compound; symmetry; method; result
(NS2F2)(BF4); Imm2, no. 44; r2SCAN+D4; calculated least direct gap 2.72 eV
LiMn2Cr3O8; R3m; r2SCAN+U; "density 4.58 g/cm³; energy above competing phases 7 meV/atom"